Crystal, Symmetry, Case, Theory, Remark, Result
cubic diamond (carbon), -, "substitutional Ru impurity, charge -1, spin 1/2, about C3v symmetry, nucleus: C with 3 C at 1.49 to 1.51 Å and 1 Ru at 1.83 Å, 1.83 Å from the atom with the most spin, mean of 3 alike", r²SCAN on HSE06 geometries, -, net spin on the atom (in its Voronoi cell) 0.027 electrons
polar orthorhombic hafnia, "Pca21, no. 29", "Ta dopant on a Hf site, charge -1, spin 1, about C1 symmetry, nucleus: Hf with 7 O at 2.05 to 2.23 Å, 3.42 Å from the atom with the most spin, mean of 2 alike", HSE06 hybrid DFT, the electron may be partly the host's own, net spin on the atom (in its Voronoi cell) 0.011 electrons; net d spin on the atom (in its PAW sphere) 0.010 electrons
α-quartz SiO2, P3221, "B on Si's site next to interstitial Na, charge -1, spin 1/2, about C1 symmetry, nucleus: Si with 4 O at 1.66 to 1.75 Å, with the most spin", r²SCAN on HSE06 geometries, this charge is never the stable one, net spin on the atom (in its Voronoi cell) 0.496 electrons
zincblende SiGe, "F-43m, no. 216", "Mn dopant on a Si site, an ordered alloy, charge +1, spin 1, about Td symmetry, nucleus: Mn with 4 Ge at 2.51 Å, part of the defect and with the most spin", DD-PBE0 on HSE06 geometries, may be spin-contaminated, net spin on the atom (in its Voronoi cell) 3.815 electrons
α-aluminum oxide, -, "Tc dopant on an Al site, charge 0, spin 1, about C1 symmetry, nucleus: Tc with 6 O at 2.00 to 2.06 Å, part of the defect and with the most spin", DD-PBE0 on HSE06 geometries, -, net spin on the atom (in its Voronoi cell) 1.655 electrons
cubic Y2O3, Ia-3, "Ca on Y's site next to Zr on Y's site, charge +1, spin 1/2, on the Y site with 6 O at a mean 2.28 Å and the Y site with 6 O at a mean 2.28 Å, about C1 symmetry, nucleus: Y with 6 O at 2.17 to 2.54 Å, 2.54 Å from the atom with the most spin", PBEsol on HSE06 geometries, -, net spin on the atom (in its Voronoi cell) -0.002 electrons
GaP (gallium(III) phosphide), -, "defect pair of a Ga vacancy defect and a Si dopant on a Ga site, charge +1, spin 3/2, about Cs symmetry, nucleus: P with 3 Ga at 2.34 to 2.37 Å, 3.92 Å from the atom with the most spin, mean of 2 alike", DD-PBE0 on HSE06 geometries, the ground state is unsure, net spin on the atom (in its Voronoi cell) 0.563 electrons
baddeleyite (zirconium dioxide), -, "defect pair of a C dopant on an O site and a C dopant on an O site, charge -1, spin 1/2, on the O site with 4 Zr at a mean 2.21 Å and the O site with 3 Zr at a mean 2.09 Å, about C1 symmetry, nucleus: Zr with 6 O at 2.03 to 2.51 Å and 1 C at 2.26 Å, 2.26 Å from the atom with the most spin", HSE06 hybrid DFT, this charge is never the stable one, net spin on the atom (in its Voronoi cell) 0.094 electrons; net s spin on the atom (in its PAW sphere) 0.005 electrons; net p spin on the atom (in its PAW sphere) 0.001 electrons; net d spin on the atom (in its PAW sphere) 0.062 electrons; net f spin on the atom (in its PAW sphere) 0.001 electrons
rutile stannic oxide, -, "Co dopant on a Sn site, charge -1, spin 2, about D2h symmetry, nucleus: Sn with 6 O at 2.04 to 2.09 Å, 3.15 Å from the atom with the most spin, mean of 2 alike", r²SCAN on HSE06 geometries, -, net spin on the atom (in its Voronoi cell) -0.001 electrons
Si (silicon), -, "defect pair of Ni in an interstitial position and a substitutional Zn impurity, charge 0, spin 1, about C3v symmetry, nucleus: Si with 4 Si at 2.36 to 2.37 Å, 2.97 Å from the atom with the most spin, mean of 3 alike", r²SCAN on HSE06 geometries, the ground state is unsure, net spin on the atom (in its Voronoi cell) 0.013 electrons
hafnon (hafnium orthosilicate), -, "Zn dopant on a Hf site, charge -1, spin 1/2, about Cs symmetry, nucleus: Si with 4 O at 1.57 to 1.67 Å, 1.67 Å from the atom with the most spin", r²SCAN on HSE06 geometries, this charge is never the stable one, net spin on the atom (in its Voronoi cell) -0.016 electrons
GaN (gallium(III) nitride), -, "defect pair of a Zn dopant on a Ga site and a Cd dopant on a Ga site, charge 0, spin 1, about C1 symmetry, nucleus: Cd with 4 N at 2.12 to 2.23 Å, part of the defect, 2.17 Å from the atom with the most spin", DD-PBE0 on HSE06 geometries, -, net spin on the atom (in its Voronoi cell) 0.071 electrons
3C-silicon carbide, -, "defect pair of a Si vacancy defect and a P dopant on a Si site, 3C polytype, charge -1, spin 1, about Cs symmetry, nucleus: Si with 4 C at 1.83 to 1.91 Å, 3.66 Å from the atom with the most spin, mean of 2 alike", DD-PBE0 on HSE06 geometries, -, net spin on the atom (in its Voronoi cell) 0.010 electrons
HfZrO4 (HZO), "Pc, no. 7", "defect pair of an O vacancy defect and a C dopant on an O site, polar orthorhombic phase, Hf and Zr in alternate (001) planes, charge -1, spin 1/2, on the O site with 1 Hf and 2 Zr at a mean 2.11 Å and the O site with 2 Hf and 2 Zr at a mean 2.19 Å, about C1 symmetry, nucleus: Hf with 6 O at 2.09 to 2.29 Å and 1 C at 2.15 Å, 6.35 Å from the atom with the most spin", DD-PBE0 on HSE06 geometries, this charge is never the stable one, net spin on the atom (in its Voronoi cell) 0.018 electrons
hexagonal lanthana, "P-3m1, no. 164", "defect pair of a Zr dopant on a La site and a Si dopant on a La site, charge +1, spin 1/2, about Cs symmetry, nucleus: Zr with 5 O at 2.04 to 2.45 Å and 1 Si at 3.09 Å, part of the defect and with the most spin", DD-PBE0 on HSE06 geometries, this charge is never the stable one, net spin on the atom (in its Voronoi cell) 0.520 electrons
ZnO (zinc(II) oxide), -, "Ir dopant on a Zn site, charge 0, spin 3/2, about C3v symmetry, nucleus: Ir with 4 O at 2.13 to 2.15 Å, part of the defect and with the most spin", PBEsol on HSE06 geometries, -, net spin on the atom (in its Voronoi cell) 2.060 electrons
beta-silicon nitride, "P63/m, no. 176", "Se dopant on a N site, charge -2, spin 1/2, on the N site with 3 Si at a mean 1.74 Å, about C1 symmetry, nucleus: Si with 3 N at 1.78 to 1.85 Å and 1 Si at 2.45 Å, 3.03 Å from the atom with the most spin", PBEsol on HSE06 geometries, this charge is never the stable one, net spin on the atom (in its Voronoi cell) 0.094 electrons
GaAs (gallium(III) arsenide), -, "defect pair of an As vacancy defect and a Mg dopant on a Ga site, charge +1, spin 1/2, about C3v symmetry, nucleus: Ga with 4 As at 2.45 to 2.46 Å, 7.8 Å from the atom with the most spin, mean of 6 alike", r²SCAN on HSE06 geometries, this charge is never the stable one; not fully relaxed, net spin on the atom (in its Voronoi cell) 0.002 electrons